Computed values

Ti3MoGa2 [No. 123] / WC / DOS within ~0.2 eV of E_F: 0.597 states/eV per atom
AgBGeO4 [No. 82], substitutional Be on the B site, substitution level 1/4 / mBJ / net magnetic moment of the simulation cell (spin only): 1 μ_B / maximum local spin moment: 0.175 μ_B
CuVO3 [No. 8], (010) surface, 6.3 Å thick layer / r2SCAN meta-GGA / CBM depth below vacuum: 4.62 eV
corundum-type indium(III) oxide [No. 167], substitutional Li on the In site, 25% Li substitution / DFT (PBEsol) / net magnetic moment of the simulation cell (spin only): 2 μ_B / maximum local spin moment: 0.369 μ_B
Hf3S2Te4 [No. 156], substitutional As on the Te site (site 1 of 4), substitution level 1/16 / BEEF-vdW / substitution energy: 0.61 eV
Ca4LaSe5 [No. 139] / PET-OMat-S (machine-learned potential) / enthalpy of formation: -2.00 eV/atom
Tl4ZrTe4 [C2/m], I substituting for Te (next to 4 Tl and 2 Zr), 1 in 12 / r2SCAN meta-GGA / substitution energy: -0.11 eV
HfVO4 [No. 14] / HSE06 hybrid DFT (remark: doubtful: it includes the strain energy of another functional's geometry) / enthalpy of formation: -3.03 eV/atom
MgZn3Ge2Si2O12 [No. 1] / rigid-ion Morse (force field) / K_0: 63 GPa
beta-zirconium monosilicide [No. 63], substitutional Zn on the Si site, substitution level 1/12 / mBEEF (remark: doubtful: it includes the strain energy of another functional's geometry) / substitution energy: 0.72 eV
Cu4BiP10 [No. 160], substitutional Ge on the Bi site, substitution level 1/4 / r²SCAN+SOC (remark: doubtful: it includes the strain energy of another functional's geometry) / substitution energy: -0.21 eV
Hf5Ta2C7 [P-1] / DFT (PBEsol) (remark: doubtful: it relaxed to a cell whose proportions differ from the given one's by over 8%) / DOS within ~0.4 eV of E_F: 0.209 states/eV per atom
chromium gallium carbide (Cr2GaC) [No. 166], (11-20) surface, 7.1 Å thick layer / HSE12 / theoretical band gap: 0.00 eV; vs experiment: bulk Cr2GaC (Cr2AlC type, P63/mmc): band gap = 0 eV (a metal, no gap)
Ca3LaPt8 [P1], neutral Ca vacancy (next to 3 Ca, 1 La and 12 Pt), 36-atom cell / r²SCAN+SOC / DOS within ~0.4 eV of E_F: 0.553 states/eV per atom
Fe3Pt [No. 223], neutral missing Fe atom, 32-site supercell, μ_Fe at the Fe-rich limit / r2SCAN meta-GGA / formation energy E_f: 1.72 eV
Zr2TiN2 [No. 12], (010) surface, 9.2 Å thick layer / HISS / workfunction: 3.35 eV